| compound | symmetry | system | theory | result | experimental value |
|---|---|---|---|---|---|
| silicon ditelluride | Ibam | - | r2SCAN meta-GGA | density 4.17 g/cm3; cohesive energy (E_coh) 3.15 eV/atom | SiTe2 (phase not stated): density = 4.39 g/cm³ |
| Sn2Ga2O5 | Pbcn | - | r2SCAN meta-GGA | density 5.90 g/cm3; E_hull (compound itself excluded from the hull) 37 meV per atom; cohesive energy (E_coh) 4.68 eV/atom | - |
| HfCu6O8 | Fm-3m | - | r2SCAN+U | density 5.90 g/cm3; E_hull (compound itself excluded from the hull) 65 meV per atom | - |
| Ga2ZnFe6 | Fmmm | - | r2SCAN meta-GGA | density 8.06 g/cm3; E_hull (compound itself excluded from the hull) 56 meV per atom; cohesive energy (E_coh) 3.96 eV/atom; total density of states (TDOS) at E_F 0.55 per eV per atom | - |
| BaNi2HfO6 | Cm | - | r2SCAN+U | density 7.17 g/cm3; E_hull (compound itself excluded from the hull) 58 meV per atom | - |
| Fe2TiO4 | C2/m | - | r2SCAN+U | density 4.76 g/cm3; E_hull (compound itself excluded from the hull) 11 meV per atom | Fe2TiO4 (ulvospinel, Fd-3m): density = 4.776 g/cm³ |
| Ga2Ru3MnMoTi | Cmme | - | DFT (PBEsol) | density 9.85 g/cm3; E_hull (compound itself excluded from the hull) 54 meV per atom; total density of states (TDOS) at E_F 0.55 per eV per atom | - |
| Al5CrTa12C6 | P-62m | - | r2SCAN meta-GGA | density 11.72 g/cm3; E_hull (compound itself excluded from the hull) 60 meV per atom; cohesive energy (E_coh) 7.31 eV/atom; total density of states (TDOS) at E_F 0.39 per eV per atom | - |
| Fe4CN3 | P-43m | - | r2SCAN meta-GGA | density 5.41 g/cm3; cohesive energy (E_coh) 4.95 eV/atom; total density of states (TDOS) at E_F 0.309 per eV per atom | - |
| WVScO7 | C2/m | - | r2SCAN+rVV10 | density 4.89 g/cm3; E_hull (compound itself excluded from the hull) 54 meV per atom; cohesive energy (E_coh) 6.54 eV/atom | - |
| Al2Mn2YC | P4/mmm | ISPIN = 1 | r2SCAN meta-GGA | density 5.26 g/cm3; cohesive energy (E_coh) 4.41 eV/atom; total density of states (TDOS) at E_F 1.123 per eV per atom | - |
| MoCuO3 | P-1 | - | r2SCAN meta-GGA | density 4.64 g/cm3; E_hull (compound itself excluded from the hull) 102 meV per atom; cohesive energy (E_coh) 5.17 eV/atom | - |
| GaCr6MgLiC3 | P2/m | - | r2SCAN meta-GGA | density 5.07 g/cm3; E_hull (compound itself excluded from the hull) 116 meV per atom; cohesive energy (E_coh) 4.11 eV/atom; total density of states (TDOS) at E_F 0.49 per eV per atom | - |
| Bi5V2O12 | C2 | - | r2SCAN+U | density 8.26 g/cm3; E_hull (compound itself excluded from the hull) 79 meV per atom | - |
| carbon tetrafluoride | C2/c | - | r2SCAN+rVV10 | density 2.47 g/cm3; E_hull (compound itself excluded from the hull) -1143 meV per atom; cohesive energy (E_coh) 4.25 eV/atom | - |
| NdCN2F | P-6m2 | - | r2SCANh | density 4.61 g/cm3 | - |
| In3CuTe5 | C2 | - | r2SCAN+rVV10 | density 5.85 g/cm3; E_hull (compound itself excluded from the hull) 4 meV per atom; cohesive energy (E_coh) 3.12 eV/atom | In3CuTe5 (sphalerite, F-43m): density = 5.94 g/cm³ (directly measured, not X-ray) |
| MnNiN2 | I-42d | - | DFT (PBEsol) | density 6.19 g/cm3; E_hull (compound itself excluded from the hull) 38 meV per atom; total density of states (TDOS) at E_F 0.72 per eV per atom | - |
| dinitrogen pentoxide | P63/mmc | - | r2SCAN+rVV10 | density 1.78 g/cm3; cohesive energy (E_coh) 3.48 eV/atom | N2O5 (hexagonal, P63/mmc): density = 2 g/cm³ (291 K) |
| GaIr2OsMn4 | I4/mmm | - | r2SCAN meta-GGA | density 13.08 g/cm3; E_hull (compound itself excluded from the hull) 0 meV per atom; cohesive energy (E_coh) 5.12 eV/atom; total density of states (TDOS) at E_F 0.51 per eV per atom | - |
| Mn2NF | C2/m | - | r2SCAN meta-GGA | density 5.07 g/cm3; E_hull (compound itself excluded from the hull) 154 meV per atom; cohesive energy (E_coh) 4.33 eV/atom; total density of states (TDOS) at E_F 0.28 per eV per atom | - |
| Rh2MgCaO5 | Pnnm | - | r2SCAN meta-GGA | density 6.05 g/cm3; E_hull (compound itself excluded from the hull) 31 meV per atom; cohesive energy (E_coh) 5.13 eV/atom | - |
| sulfur monoxide | P31 | - | r2SCAN+rVV10 | density 2.00 g/cm3; E_hull (compound itself excluded from the hull) 34 meV per atom; cohesive energy (E_coh) 3.73 eV/atom | - |
| Al3FeY3Si2 | P-62m | - | r2SCAN meta-GGA | density 4.44 g/cm3; E_hull (compound itself excluded from the hull) 6 meV per atom; cohesive energy (E_coh) 4.78 eV/atom; total density of states (TDOS) at E_F 0.17 per eV per atom | - |
| Bi5Sn3Tb | P3m1 | - | r2SCAN+rVV10 | density 8.91 g/cm3; E_hull (compound itself excluded from the hull) 113 meV per atom; total density of states (TDOS) at E_F 0.07 per eV per atom | - |
| Pt2TiSiS6 | C2/m | - | r2SCAN+rVV10 | density 5.28 g/cm3; E_hull (compound itself excluded from the hull) 148 meV per atom; cohesive energy (E_coh) 4.78 eV/atom | - |
| Ti2ZrSi | I41/amd | - | r2SCAN meta-GGA | density 5.06 g/cm3; E_hull (compound itself excluded from the hull) 18 meV per atom; cohesive energy (E_coh) 5.54 eV/atom; total density of states (TDOS) at E_F 0.72 per eV per atom | - |
| Fe2Ni3GeO11 | R3m | - | r2SCAN+U | density 4.78 g/cm3 | - |
| SiPN3 | Cc | - | r2SCAN meta-GGA | density 2.99 g/cm3; E_hull (compound itself excluded from the hull) 8 meV per atom; cohesive energy (E_coh) 5.30 eV/atom | - |
| Ir3NiCoLa | P-6m2 | - | r2SCAN meta-GGA | density 14.04 g/cm3; E_hull (compound itself excluded from the hull) 44 meV per atom; cohesive energy (E_coh) 6.16 eV/atom; total density of states (TDOS) at E_F 0.73 per eV per atom | - |
| Nb2Sr2O5 | Cmcm | - | r2SCAN meta-GGA | density 5.77 g/cm3; E_hull (compound itself excluded from the hull) 38 meV per atom; cohesive energy (E_coh) 6.28 eV/atom; total density of states (TDOS) at E_F 0.25 per eV per atom | - |
| PdBa3Se4 | Pmmm | - | r2SCAN+rVV10 | density 5.48 g/cm3; E_hull (compound itself excluded from the hull) 64 meV per atom; cohesive energy (E_coh) 4.57 eV/atom; total density of states (TDOS) at E_F 0.33 per eV per atom | - |